Crystal, Symmetry, Case, Functional, Remark, Area fraction of {001} facets in the Wulff shape [%]
RbUN2F, "P4/mmm, no. 123", face: (0 0 1), r²SCAN, -, 16
Hg2ZnBeTe4, "I-42m, no. 121", face: (0 0 1), r²SCAN, -, 4
CuMg4O5, "I4/m, no. 87", face: (0 0 1), r2SCAN+rVV10, -, 30
Ti4MoB2HTe, P4/mbm, -, r²SCAN, -, 56
Li2Ni2B, "Immm, no. 71", -, r²SCAN, -, 30
Na2La2Ti2SiO10, "I4/mmm, no. 139", face: (0 0 1), r²SCAN, -, 52
KPt4Ga3, P4/mmm, face: (0 0 1), r2SCAN+rVV10, with most of the surface rearranged, 35
Mg5Zn2NiO8, "P4/mmm, no. 123", face: (0 0 1), r2SCAN+U, -, 35
NdTeF, "P4/nmm, no. 129", face: (0 0 1), r2SCAN+rVV10, -, 41
Sr3Ga2O6, "I4/mmm, no. 139", -, r²SCAN, -, 31
Cs3PbCl7, "P4/mbm, no. 127", -, r2SCAN+rVV10, -, 0.0
Na2Ti2Ge2O, "I4/mmm, no. 139", face: (0 0 1), r²SCAN, -, 55
Y4Si2O7S3, "I41/amd, no. 141", face: (0 0 1), r²SCAN, -, 19